| Formula | Case | Functional | Remark | Thermochemical threshold energy at 0 K [eV] |
|---|---|---|---|---|
| gas-phase negative ion formation via e⁻ + ZrH₂Cl₂ → ZrHCl₂⁻ + H | - | r²SCAN-D4//ωB97X-D3(BJ) | not checked against measurements; a ground state's spin is unsure | 1.59 |
| gas-phase dissociative ionization e⁻ + MoCpCl(CO) → MoCl(CO) + Cp⁺ + 2 e⁻ | - | ωB97M-V//ωB97X-D3(BJ) | not checked against measurements | 12.08 |
| OH⁺ + SiF + 2e⁻ fragmentation channel of gas-phase SiF(OH) under electron impact | - | ωB97M-V//ωB97X-D3(BJ) | not checked against measurements | 18.54 |
| the gas-phase dissociative electron attachment e⁻ + TaOBr2 → TaBr2⁻ + O | - | PBE0-D3(BJ)//ωB97X-D3(BJ) | not checked against measurements; a ground state's spin is unsure | 6.40 |
| the gas-phase dissociative ionization e⁻ + GaH2Me → GaHMe⁺ + H + 2 e⁻ | - | ωB97M-V//ωB97X-D3(BJ) | not checked against measurements | 9.80 |
| process SiH₃Br(g) + e⁻ → SiH₂Br(g) + H⁺(g) + 2e⁻ | - | ωB97M-V//ωB97X-D3(BJ) | not checked against measurements | 17.33 |
| gas-phase dissociative electron attachment e⁻ + Zr(vinyl)(OMe)3 → Zr(OMe)3⁻ + C2H3 | - | PBE0-D3(BJ)//ωB97X-D3(BJ) | not checked against measurements | 3.11 |
| gas-phase ion-pair formation e⁻ + Ga(NMe2) → Ga⁺ + NMe2⁻ + e⁻ | - | CCSD(T)//ωB97X-D3(BJ) | not checked against measurements | 8.65 |
| gas-phase dissociative ionization e⁻ + RuCpH → RuCp + H⁺ + 2 e⁻ | - | B2GP-PLYP-D3(BJ)//ωB97X-D3(BJ) | not checked against measurements | 16.75 |
| the gas-phase dissociative ionization e⁻ + LaMe → La + CH3⁺ + 2 e⁻ | - | CCSD(T)//ωB97X-D3(BJ) | not checked against measurements; spin-contaminated; an atom's spin-orbit lowering may be too small | 12.46 |
| the gas-phase dissociative ionization e⁻ + TaO2I → TaO2 + I⁺ + 2 e⁻ | - | r²SCAN-D4//ωB97X-D3(BJ) | not checked against measurements; includes a large, rough spin-orbit shift | 13.58 |
| gas-phase dissociative electron attachment e⁻ + ZnF(acac) → Zn(acac)⁻ + F | acac: acetylacetonato | PBE0-D3(BJ)//ωB97X-D3(BJ) | not checked against measurements | 3.86 |